formula & symmetry & method & result \\
\hline
Sc2InAl & P4/mmm & r²SCAN & average Bader charge of Sc 1.25 e; average Bader charge of In -1.17 e; average Bader charge of Al -1.34 e \\
tetragonal silver tetrachlorogallate & No. 82 & r2SCAN+rVV10 & average Bader charge of Ag 0.60 e; average Bader charge of Ga 1.64 e; average Bader charge of Cl -0.56 e \\
monoclinic C11H13F3O7 & No. 4 & r2SCAN+rVV10 & average Bader charge of C 0.83 e; average Bader charge of H 0.09 e; average Bader charge of O -1.18 e; average Bader charge of F -0.67 e \\
Ba2RhN & P4/mmm & r2SCAN+rVV10 & average Bader charge of Ba 1.00 e; average Bader charge of Rh -0.62 e; average Bader charge of N -1.31 e \\
cubic NbMnFeSi & No. 216 & r²SCAN & average Bader charge of Nb 1.04 e; average Bader charge of Mn -0.21 e; average Bader charge of Fe -0.48 e; average Bader charge of Si -0.35 e \\
orthorhombic Li8Sm7Ge10 & No. 65 & r²SCAN & average Bader charge of Li 0.83 e; average Bader charge of Sm 1.44 e; average Bader charge of Ge -1.67 e \\
monoclinic Ag2NiBr6 & No. 14 & r2SCAN+U+rVV10 & average Bader charge of Ag 0.66 e; average Bader charge of Ni 1.01 e; average Bader charge of Br -0.39 e \\
tetragonal Sc5CS4 & No. 139 & r²SCAN & average Bader charge of Sc 1.67 e; average Bader charge of C -2.17 e; average Bader charge of S -1.55 e \\
tetragonal Nb6WPt & No. 139 & r²SCAN & average Bader charge of Nb 0.39 e; average Bader charge of W -0.66 e; average Bader charge of Pt -1.68 e \\
orthorhombic Ca3IrZn2 & No. 62 & r²SCAN & average Bader charge of Ca 1.31 e; average Bader charge of Ir -1.98 e; average Bader charge of Zn -0.98 e \\
triclinic C6H6I2N2O & No. 2 & r2SCAN+rVV10 & average Bader charge of C 0.44 e; average Bader charge of H 0.23 e; average Bader charge of O -1.24 e; average Bader charge of N -1.32 e; average Bader charge of I -0.06 e \\
orthorhombic Mn3Pd3Au2 & No. 65 & r²SCAN & average Bader charge of Mn 0.91 e; average Bader charge of Pd -0.43 e; average Bader charge of Au -0.72 e \\
monoclinic Ni3PtO6 & No. 14 & r2SCAN+U & average Bader charge of Ni 1.40 e; average Bader charge of Pt 1.77 e; average Bader charge of O -0.99 e \\
InAlO2 & R-3m & r²SCAN & average Bader charge of In 0.67 e; average Bader charge of Al 2.58 e; average Bader charge of O -1.62 e \\
tetragonal Ta2RhAu & No. 123 & r²SCAN & average Bader charge of Ta 1.03 e; average Bader charge of Rh -1.07 e; average Bader charge of Au -1.00 e \\
monoclinic Ag2Sc2US6 & No. 12 & r²SCAN & average Bader charge of Ag 0.45 e; average Bader charge of Sc 1.88 e; average Bader charge of U 2.09 e; average Bader charge of S -1.12 e \\
Gd3MoO7 & Pnma & r2SCAN+U & average Bader charge of Gd 2.17 e; average Bader charge of Mo 2.65 e; average Bader charge of O -1.31 e \\
triclinic SrWN3 & No. 1 & r²SCAN & average Bader charge of Sr 1.56 e; average Bader charge of W 2.47 e; average Bader charge of N -1.34 e \\
orthorhombic RbPdNp2S4 & No. 63 & r²SCAN & average Bader charge of Rb 0.81 e; average Bader charge of Pd -0.01 e; average Bader charge of Np 1.89 e; average Bader charge of S -1.14 e \\
tetragonal Sc3Si & No. 86 & r²SCAN & average Bader charge of Sc 0.89 e; average Bader charge of Si -2.67 e \\
tetragonal AgMg2GeTe4 & No. 121 & r2SCAN+rVV10 & average Bader charge of Ag 0.14 e; average Bader charge of Mg 1.60 e; average Bader charge of Ge 0.47 e; average Bader charge of Te -0.95 e \\
cubic LaUBe26 & No. 209 & r²SCAN & average Bader charge of La 1.31 e; average Bader charge of U 1.31 e; average Bader charge of Be -0.10 e \\
tetragonal SrCoNiSi2 & No. 119 & r²SCAN & average Bader charge of Sr 1.37 e; average Bader charge of Co -0.45 e; average Bader charge of Ni -0.56 e; average Bader charge of Si -0.18 e \\
triclinic LaTi11O20 & No. 2 & r2SCAN+U & average Bader charge of La 2.25 e; average Bader charge of Ti 2.17 e; average Bader charge of O -1.31 e \\